Calculated properties

RbSc(SeO3)2 (P63mc) was studied in r²SCAN (remark: signs depend on the cell's orientation), where its piezoelectric stress coefficient (e15) equals 0.33 C/m², its piezoelectric stress coefficient (e31) equals 0.06 C/m² and its piezoelectric stress coefficient (e33) equals 0.40 C/m².
Within r²SCAN, YMgAg (P-62m) is found to have a superconducting temperature at other mu star (0.10) of 0.58 K and a superconducting temperature at other mu star (0.16) of 0.00 K.
Within r2SCAN+rVV10, In4As3P (P-43m) is found to have a rms displacement along one axis at 298 K (In) of 0.109 Å, a rms displacement along one axis at 298 K (As) of 0.101 Å and a rms displacement along one axis at 298 K (P) of 0.099 Å.
Within r²SCAN, BaCa2AgF8 (P-1) (remark: without LO-TO splitting) is found to have a highest zone-center phonon frequency of 438 cm⁻¹.